Calculated properties

[PBEsol] HgZnS2 [#156] (remark: without LO-TO splitting): highest optical phonon frequency at Γ = 326 cm⁻¹
[PET-OMat-S (machine-learned potential)] CrFeIr4Ge2 [R-3m]: volume = 14.4 Å³/atom
[PBE] LiBi2 [#63]: DOS within ~0.2 eV of EF = 0.413 states/eV per atom
[r2SCAN] NbMo [#65], (100)-plane biaxial strain: -1.5%: cell length a = 3.261 Å, cell parameter along the b axis = 4.526 Å, lattice parameter c = 4.437 Å, calculated density = 9.575 g/cm^3, ⟨dNN⟩ = 2.753 Å, shortest center-to-vertex distance in the Mo coordination polyhedron = 2.753 Å
[PBE] NiPtAsI [#156], under an applied pressure of 4 GPa: theoretical electronic band gap = 0.00 eV
[MACE-MPA-0 (machine-learned potential)] ZrTaC2 [R-3m], +1% uniaxial strain along [0001]: E(ε) − E(0) = 1.884 meV atom⁻¹, uniaxial normal stress (compression negative) = 5.006 GPa
[CHGNet 0.3.0 (machine-learned potential)] α-Fe, -1.2% axial strain in the [001] direction: E(ε) − E(0) = -0.020 meV atom⁻¹, uniaxial normal stress (compression negative) = -0.043 GPa
[SCAN] LaCrTeO6 [P-31c]: magnetization M = 0.33 Bohr magnetons per atom
[PET-OMat-S (machine-learned potential)] BAl3N2P2 [Pm]: compression modulus = 134 GPa
[EAM (force field)] Ti2AlCu [#123]: c44 = 50.69 GPa, ν_VRH = 0.355, longitudinal wave velocity of the polycrystalline aggregate = 5.067 km/s, polycrystalline transverse sound velocity = 2.399 km/s, θD from elastic constants = 318.8 K
[GW (G0W0 from PBE)] CaMgGe [F-43m]: theoretical electronic band gap = 1.05 eV
[SCAN] CaCo2Ge2 [#139]: DOS within ~0.2 eV of EF = 0.355 states/eV per atom